## 3C-SiC in F-43m, Zn on Si's site, in its lowest form at each charge
HSE results
remark: not checked against measurements
ΔE^f (q = 0, hydrostatic, ΔV/V0 = -1.5%): 112 meV
ΔE^f (q = 0, hydrostatic, ΔV/V0 = +1.5%): -112 meV
change in defect formation energy at -2% biaxial strain in the (001) plane, most favorable orientation, charge state 0: 83 meV
change in defect formation energy at +2% biaxial strain in the (001) plane, most favorable orientation, charge state 0: -300 meV
formation energy at -1% strain under [110] uniaxial stress relative to the unstrained crystal, charge state 0, energetically most favourable orientation: 20 meV